Simulation summary

1. bond scission in Co(CH₂CHCH₂)(CO)₃* to give Co(CH₂CHCH₂)(CO)₂* and CO* on Si-terminated CoSi₂(111) with a pre-existing Cl adlayer of 8.1 atoms per nm², 1.49 nm² cell: RPBE//rev-vdW-DF2 (remark: the layer rearranges into a higher form than its reference, and a lower one may exist; the barrier may be far too high, as the top wasn't joined to the reactant; any barrier to entering the layer is left out; no saddle, as the path falls straight to the products) energy of the proposed path's top relative to the gas-phase reactant 1.24 eV
2. Ta(NtBu)(NEt2)3 adsorbed on bare rutile TiO2(110), coverage 0.65 per nm², intact: r2SCAN+rVV10 (remark: not checked against measurements; depends on the slab's thickness; at best metastable, as a reacted form is lower in r2SCAN+rVV10) adsorption energy (negative if bound) -1.50 eV
3. amorphous Ga-Zn oxide (Ga:Zn = 1:5), O atom (neighbours Ga at 1.84 Å (which has 4 O), Zn at 1.98 Å (4 O), Zn at 2.06 Å (4 O), Zn at 2.09 Å (4 O); 3.83 Å from the defect) at interstitial H (charge -1; as H on metal; nearest metals Zn at 1.6 Å, Zn at 1.7 Å, Ga at 3.3 Å, Zn at 3.4 Å and Zn at 3.5 Å): r2SCAN (remark: such values missed their lab check; a learned potential made the glass; usually not the lowest form at this charge; includes a lasting rearrangement of the glass) quadrupole coupling C_Q of ¹⁷O -2.83 MHz, field-gradient asymmetry η 0.57
4. β-gallium sesquioxide (C2/m, monoclinic), complex formed by calcium substituting for gallium and fluorine substituting for oxygen, charge +1, spin 1/2, on the O site with 3 Ga at a mean 1.91 Å and the Ga site with 6 O at a mean 2.00 Å, about C1 symmetry, nucleus: Ga with 4 O at 1.80 to 1.90 Å, 1.9 Å from the atom with the most spin: PBEsol on HSE06 geometries quadrupole coupling eQVzz/h of ⁶⁹Ga 26.8 MHz, net spin on the atom (in its Voronoi cell) -0.003 electrons
5. amorphous In-Zn-O with In:Zn = 5:1, Zn atom (bonded to 5 O; 3.21 Å from the defect) at an O vacancy holding two H (charge 0; as two H on metals; the missing O was bonded to 2 In and 1 Zn; nearest metals Zn at 1.9 Å, In at 2.2 Å, In at 2.4 Å, Zn at 3.2 Å and In at 3.4 Å): r2SCAN (remark: such values missed their lab check; a learned potential made the glass; the structure isn't a minimum in HSE06) quadrupole coupling C_Q of ⁶⁷Zn -11.2 MHz, field-gradient asymmetry η 0.43
6. niobium cluster (n = 3) on a bare GaN(10-10) substrate, lowest form found, unreacted with the surface: PBEsol (remark: the same calculation in r2SCAN+rVV10 missed its lab check; the program warned about an electronic state; the flat form isn't level) binding energy per atom against free atoms (positive if bound) 5.89 eV
7. gaseous AsHMe2, name: dimethylarsine: binary-encounter-Bethe (BEB) theory on G0W0 levels//ωB97X-D3(BJ) (remark: not checked against measurements) total electron-impact ionization cross section at 10 eV 0.184 Å², total electron-impact ionization cross section at 12 eV 0.714 Å², total electron-impact ionization cross section at 15 eV 2.04 Å², total electron-impact ionization cross section at 20 eV 4.77 Å², total electron-impact ionization cross section at 30 eV 8.41 Å², total electron-impact ionization cross section at 50 eV 10.9 Å²
8. a-HfO₂/1L-WSe₂ heterostructure, Hf atom (bonded to 5 O at 2.00 to 2.11 Å; 2.0 Å from the defect's centre; 6.2 Å into the amorphous HfO2 from the interface) at an O vacancy (charge 0; 6.4 Å into the amorphous HfO2 from the interface) in a stack: HSE06 ΔSCF on HSE06+D3(BJ) geometries (remark: atoms' shifts narrowly missed their lab check; one small model of the interface; the frozen core made Hf's shifts 21% too large in test molecules) core-level Hf 4f binding-energy shift (relative to the same atom without the defect) -0.43 eV
9. a-InGaZnO (In:Ga:Zn = 5:1:6), O atom (bonded to 2 In, 1 Ga and 1 Zn; 3.09 Å from the defect) at an O vacancy (charge +2; the missing O was bonded to 3 In and 1 Ga; nearest metals In at 2.4 Å, In at 2.5 Å, Ga at 2.6 Å, In at 2.8 Å and Zn at 3.4 Å): HSE06 on r2SCAN geometries (remark: such values missed their lab check; a learned potential made the glass; the sign means little, as η is near 1) quadrupole coupling C_Q of ¹⁷O 3.47 MHz
10. amorphous In-Ga-O with In:Ga = 1:2, 108 O atoms, defect-free, quenched sample 4: r2SCAN (remark: such values missed their lab check; a learned potential made the glass) mean size of the quadrupole coupling C_Q of ¹⁷O (over all) 4.50 MHz, mean size of the quadrupole coupling C_Q of ¹⁷O (over the 79 bonded to 3 metals) 5.15 MHz, mean size of the quadrupole coupling C_Q of ¹⁷O (over the 27 bonded to 4 metals) 2.51 MHz
11. BaF₂ surface with (111) orientation, reaction Ba* + 2 F* + 2 H(Me2amd)(g) → Ba vacancy + Ba(Me2amd)2(g) + 2 HF(g) (Me2amd = N,N'-dimethylacetamidinate) at a top Ba atom (originally bonded to 7 F), 1.48 nm² cell: RPBE//r2SCAN+rVV10 (remark: r2SCAN+rVV10 missed its lab check on which materials etch) overall reaction energy per atom removed 5.96 eV
12. tetragonal ordered In₀.₅Al₀.₅P (P-4m2, tetragonal), potassium substituting for indium: r2SCAN (remark: this charge state isn't settled) distance from the K atom to its nearest neighbour, P (charge +2) 2.93 Å, displacement of the K atom from the lattice site (charge +2) 0.87 Å, distance from the K atom to its nearest neighbour, P (charge 0) 2.84 Å, displacement of the K atom from the lattice site (charge 0) 0.58 Å
13. AlN(0001), with three F for every four top Al atoms, ligand transfer F* + Hacac → acac* + HF, which hands acac to a top Al atom (originally bonded to 3 N and 3 F), 1.33 nm² cell: r2SCAN+rVV10 (remark: the polar slab has an unscreened field) zero-point correction to the activation barrier (from the adsorbed state) -0.06 eV, zero-point correction to the transition-state energy (relative to the separated reactants) -0.03 eV, zero-point correction to the adsorption energy before reaction 0.03 eV
14. fluorinated m-HfO₂(-111) at a coverage of 18.3 F atoms nm⁻², surface Hf atom (bonded to 4 F and 4 O, and to N of the adsorbate; 2.5 Å below the adsorbate-free surface's top heavy atom) beside intact adsorbed benzotriazole, coverage 0.76 per nm²: r2SCAN ΔSCF on r2SCAN+rVV10 geometries (remark: its lab check passed, but had no case like this; the surface is metastable, as it has a lower form; its calibration, in a metal, may not carry over; a bond of the surface opens; less sure for a transition metal in a compound) core-level Hf 4f7/2 binding energy (from the vacuum level of the adsorbate-free surface, calibrated to one measured line) 24.86 eV
15. borosilicate glass with an atomic ratio B:Si = 4:15 (modeled as Si₃₀B₈O₇₂), reaction Si-O + HCl → Si-Cl + H-O of one molecule with one Si-O bond, at one 1.62 Å bond picked for a low transition state, with the attacked Si bonded to 4 O, and the leaving O to 2 Si at an angle of 127° to the bond: r2SCAN on r2SCAN+rVV10 geometries (remark: the same calculation in r2SCAN+rVV10 missed its lab check on reaction energies; the glass is a bond-switching model) reaction energy (from the free gas and the empty glass, negative if favourable) 0.83 eV
16. the aqueous cleavage of the Si-Cl bond of Si(SiH3)3-Cl (a cluster model of silicon after a halogen's etch) by F⁻, 4 further explicit waters, etchant at 1 mol/L, associative path: r2SCAN-D4/SMD//B3LYP-D4 (remark: this method missed its lab check; no saddle was found, so a constrained structure stands in for it) Gibbs energy of the second transition state relative to the separated reactants (Si-Cl breaks, 25 °C) -19.4 kJ/mol
17. aqueous conversion of [Zr(C5H7O2)2(H2O)4]²⁺ (square antiprismatic, singlet, ligand bound by 4 carbonyl O) to [Zr(C5H7O2)2(H2O)3]²⁺ (capped trigonal prismatic, singlet, ligand bound by 4 carbonyl O), balanced by liquid water; ligand, in any protonation state: acetylacetonate: LC-ωPBE-D3(BJ)/SMD//B3LYP-D4 with no outer waters (remark: not checked against measurements) standard Gibbs energy change at 25 °C 6.7 kJ/mol
18. a-InGaZnO₄, Zn atom (bonded to 5 O; to 4 O without the defect; 3.25 Å from the defect) at an O vacancy with one H 2.3 Å away (charge -1; as H on metal; the missing O was bonded to 1 In and 2 Ga; the metals nearest to the vacant site are Ga at 1.5 Å, Zn at 1.6 Å, Zn at 2.3 Å, Ga at 2.5 Å and Ga at 3.0 Å): HSE06 on r2SCAN geometries (remark: such values missed their lab check; a learned potential made the glass; metals trap two of the electrons, and in HSE06 such forms are almost never as stable as charge +1) quadrupole coupling C_Q of ⁶⁷Zn 15.9 MHz
19. product complex of the vapor-phase ligand redistribution NiCl₂ + AlI₃ → NiClI + AlClI₂, triplet: PW6B95-D3(BJ)//ωB97X-D3(BJ) (ωB97X-V for some structures) (remark: not checked against measurements) enthalpy at 298 K relative to the separated reactants -206.1 kJ/mol
20. amorphous Ga-Zn-O with Ga:Zn = 2:1, Zn atom (bonded to 5 O; to 6 O without the defect; 2.43 Å from the defect) at an O vacancy (charge +2; the missing O was bonded to 2 Ga and 1 Zn; nearest metals Zn at 2.4 Å, Ga at 2.5 Å, Ga at 2.8 Å, Ga at 2.9 Å and Zn at 3.3 Å): LAK on r2SCAN geometries (remark: such values missed their lab check; a learned potential made the glass) quadrupole coupling C_Q of ⁶⁷Zn 27.1 MHz
21. the aqueous equilibrium [Ca(NH2OH)(H2O)7]²⁺ ⇌ [Ca(NH2OH)(OH)(H2O)6]⁺ + H⁺, ligand, in any protonation state: hydroxylamine: ωB97M-V/SMD//B3LYP-D4 with no outer waters and a literature proton hydration energy (remark: this method missed its lab check; the method's mean absolute error on like measurements is 4.1 log units) pKa at 25 °C 9.8, standard Gibbs energy of reaction at 25 °C 56.0 kJ/mol
22. a-InGaZnO (In:Ga:Zn = 5:1:3), In atom (bonded to 5 O; 3.19 Å from the defect) at an O vacancy holding one H (charge -1; as H on metal; the missing O was bonded to 3 In and 1 Zn; nearest metals In at 2.0 Å, In at 2.0 Å, Zn at 2.3 Å, In at 2.5 Å and In at 3.7 Å): r2SCAN (remark: not checked against measurements; a learned potential made the glass; it may ionize in a larger cell; metals trap two of the electrons, and in HSE06 such forms are almost never as stable as charge +1; without the cell's charged background, about 0.2 eV higher per unit of positive charge; with the core hole its sign may differ) initial-state In 1s binding-energy shift (relative to its element's mean in the defect-free film) -0.52 eV, initial-state In 1s binding-energy shift (relative to the same atom without the defect) -0.21 eV
23. α-cristobalite SiO₂(101) with a single-silanol density of 4.9 nm⁻², band of the Si-O stretch of OH bonded to Si (mixed with the motion of the slab's own bonds; bend of OH bonded to Si; the higher in wavenumber of 2 such; 4 modes per cell) at the reacting site after the step Zn-O-H* + HfCl4 → Zn-O-HfCl3* + HCl (earlier: ZnMe2 binds at O-H and loses Me as CH4, then H2O replaces the grafted group's Me with OH, releasing CH4), 1.6 nm² cell: PBEsol (remark: not checked against measurements; the product may have lower forms; rough, from few k-points) infrared intensity (per cell, summed over both in-plane directions) 270 km/mol
24. amorphous In-Ga-Zn oxide (In:Ga:Zn = 1:3:6), Ga atom (bonded to 4 O at 1.82 to 1.91 Å), defect-free, quenched sample 8: HSE06 on r2SCAN geometries (remark: such values missed their lab check; a learned potential made the glass) quadrupole coupling C_Q of ⁷¹Ga 16.7 MHz